Simulation summary

HSE06 ΔSCF on r²SCAN+rVV10 geometries predicts that an S atom (in a molecule with no bond to the surface; bonded to 3 O and C) of intact adsorbed MeSO3H on a-HfO₂ with OH coverage of 6.7 nm⁻² (surface coverage 0.84 nm⁻²) (remark: not checked against measurements; one small patch, and a learned potential made the glass; at best metastable, as a reacted form is lower) has a S 2p3/2 XPS chemical shift vs. gas-phase CH3SO3H (S bonded to 3 O and C) of -1.57 eV.